When the reaction Mo(NtBu)2(NMe2)2 → Mo(NtBu)2(NMe2)* + NMe2* (Mo(NtBu)2(NMe2)2 = bis(tert-butylimido)bis(dimethylamido)molybdenum) at a full inhibitor layer of pyridine (bound by pyridine → C5H4N* + ½ H2; 4.6 per nm²), less one molecule per cell, on bare Mo(110) (1.54 nm² cell) is calculated with rev-vdW-DF2//r²SCAN+rVV10 (remark: not checked against measurements), the final-state energy with products adsorbed, relative to reactants at infinite separation is 0.08 eV.

When CH3OH(ads) → CH2OH(ads) + H(ads) on the Ru(10-11) surface is calculated with rev-vdW-DF2 (remark: not checked against measurements), the energy change of the surface reaction, each species adsorbed on its own is -0.46 eV.